the aqueous conversion of [Co(C3H4N2)(H2O)5]²⁺ (octahedral, quartet, ligand bound by 1 ring N, protonated at ring N) to [Co(C3H4N2)(H2O)4]²⁺ (trigonal bipyramidal, quartet, ligand bound by 1 ring N, protonated at ring N), balanced by liquid water; ligand, in any protonation state: pyrazole by LC-ωPBE-D3(BJ)/SMD//B3LYP-D4 with no outer waters (remark: not checked against measurements) → ΔG°(25 °C) 20.5 kJ mol⁻¹
hydrogen ion (H⁺, N–H bonded) at a wurtzite AlN 180° DW (wall plane (11-20)), the armchair inversion boundary, charge +1, one defect per 107 Å² of wall by r2SCAN+rVV10 → shortest H bond length at the most stable site at the domain wall 1.02 Å, AIM charge of H (Bader partitioning) at its optimal site at the domain wall 0.28 e, minimum bond length at H in the domain where the defect is lowest in energy 1.01 Å, H Bader charge in the more stable domain 0.24 e
dissociative electron attachment to gas-phase SnF<sub>3</sub>(OH) forming OH⁻ and SnF<sub>3</sub> by PBE0-D3(BJ)//ωB97X-D3(BJ) (remark: not checked against measurements) → thermochemical reaction threshold ΔE(0 K) 1.90 eV
4H-silicon carbide, C-Sc pair (C<sub>i</sub>–Sc<sub>Si</sub>), 4H polytype, charge -2, Cs symmetry, local vibrational mode: the 2nd highest of 3, mainly a stretch of Si-C by r²SCAN → ¹²C→¹³C isotope shift of the harmonic frequency for the defect's C atom -16.1 cm^-1, Δω<sub>harm</sub> (¹²C→¹³C, one C at 1.38 Å from defect C) -15.8 cm^-1
clean W(110), N atom (in C2H6N; bonded to 2 C, and to 2 W of the surface) of the adsorbed product of the step SiMe3(NMe2) → SiMe3* + NMe2*, coverage 0.88 per nm² by PBEsol ΔSCF on r2SCAN+rVV10 geometries (remark: not checked against measurements; the product may have lower forms) → N 1s BE shift from N attached to 2 C and one Si in TMSDMA vapor, after addition of the adsorbate-free substrate's work function -0.14 eV
the reaction CH3CHCH2* → CH3CHCH* + H* on Ir(111) by r2SCAN+rVV10//rev-vdW-DF2 (remark: not checked against measurements) → reaction energy E<sub>rxn</sub>, non-interacting separate adsorbates -0.30 eV
thermal ABC-type ALD of RhAl (A = Rh(CH<sub>2</sub>CHCH<sub>2</sub>)<sub>3</sub>, B = Al(CH<sub>3</sub>)<sub>3</sub>, C = H<sub>2</sub>) on Al/Rh-terminated RhAl(110), doses: 10 Pa for 2 s then 100 Pa for 10 s then 100 Pa for 10 s, with 5 s purges by a mean-field microkinetic model on RPBE//rev-vdW-DF2 (worse than guessing on published processes) (remark: this model missed its lab check; the model has no sink for the precursor's carbon, so any that stays limits growth; no growth of RhAl; that may be false, as this functional puts deposition too far uphill) → net number of Al atoms deposited per unit area per cycle at 100 °C 0.00 atoms/nm², net number of Rh atoms deposited per unit area per cycle at 100 °C 0.00 atoms/nm², net number of Al atoms deposited per unit area per cycle at 200 °C 0.00 atoms/nm², net number of Rh atoms deposited per unit area per cycle at 200 °C 0.00 atoms/nm²
zinc oxide (ZnO), Co incorporated on the Zn sublattice by DD-RSH-CAM (remark: this method missed its lab check on levels) → 0–0 transition energy for hole capture starting from charge state 0 2.05 eV, relaxation energy for hole capture in charge state 0 1.10 eV, average phonon energy ⟨ħω⟩ for hole trapping at a defect of charge 0 69 meV, Huang–Rhys factor S (lower bound, hole capture, q = 0) 15.9, classical hole capture barrier (q = 0) 0.20 eV, peak photon energy emitted if hole capture by the 0 charge state is radiative 0.95 eV
gas-phase reaction CoH(CO)4 → CoH(CO)3 + CO by a collision-limit estimate on ωB97M-V//PBE0-D3(BJ) (remark: not checked against measurements; unsure, as CCSD(T) disagrees) → upper-bound log10 k(p→∞) at 200 °C, with k in s⁻¹ 4.0, upper-bound log10 k(p→∞) at 300 °C, with k in s⁻¹ 6.5, upper-bound log10 k(p→∞) at 400 °C, with k in s⁻¹ 8.2
silicon (Si), interstitial Mn atom, charge 0, spin 3/2, about C3v symmetry, nucleus: Si with 4 Si at 2.35 to 2.36 Å, 5.94 Å from the atom with the most spin, mean of 3 alike by PBEsol on HSE06 geometries → ∫(ρ↑ − ρ↓) dV over the atom's Voronoi cell 0.004 electrons
interstitial O near the Si(001)/Si<sub>4</sub>O<sub>5</sub>N<sub>2</sub> interface, 0.5 Å into the Si from interface 2, bonded to 2 Si at charge 0, Fermi level at the VBM of Si, against O2 molecules by r²SCAN (remark: one site in one model; not checked against measurements) → ΔE<sub>f</sub>, charge state 0 -4.45 eV
HF-mediated Si–O bond hydrolysis in Si(OH)<sub>2</sub>F–OSiH<sub>3</sub> (SiO<sub>2</sub> cluster model) in water, 3 further explicit waters, etchant at 1 mol/L, associative path by ωB97M-V/SMD//B3LYP-D4 (remark: this method missed its lab check) → gas-phase electronic contribution to the activation free energy at 25 °C 50.4 kJ mol⁻¹, continuum solvation component of the Gibbs free energy barrier at 25 °C -50.7 kJ mol⁻¹, vibrational zero-point term in the activation Gibbs energy at T = 25 °C 7.9 kJ mol⁻¹, thermal enthalpy term ΔH‡_therm of the Gibbs energy of activation at 25 °C -4.4 kJ mol⁻¹, entropic contribution (−TΔS‡) to the Gibbs free energy of activation at 25 °C 64.0 kJ mol⁻¹